First-principles data

At the PBE level, In2AgKSe4 (space group No. 82) shows a theoretical energy gap of 0.5 eV.